{"formula": "lithium iron dioxide(001) surface", "sg": "I4₁/amd, tetragonal", "case": "film thickness 6.1 Å", "xc": "PBEsol", "net spin moment [μB per atom]": 0.97}
{"formula": "CdMnS₂", "sg": "R3m, rhombohedral", "xc": "HSE06", "remark": "not the ground state", "net spin moment [μB per atom]": 1.25}